r2SCAN meta-GGA run on pyrite-type CdS2 finished: calculated energy gap = 1.59 eV
DD-r²SCANH with spin-orbit coupling run on ordered Mg0.2Cd0.8O (I-4) finished: calculated energy gap = 2.07 eV